{"compound": "GaN", "system": "complex formed by a P dopant on a N site and a H interstitial defect, charge 0, spin 1/2, about Cs symmetry, nucleus: Ga with 3 N at 1.92 to 1.94 Å, 1 H at 2.09 Å and 1 P at 2.24 Å, 2.09 Å from the atom with the most spin", "method": "r2SCAN on HSE06 geometries", "remark": "this charge is never the stable one", "⁶⁹Ga quadrupolar coupling constant C_Q [MHz]": 16.8, "Voronoi spin population of the atom [electrons]": 0.037}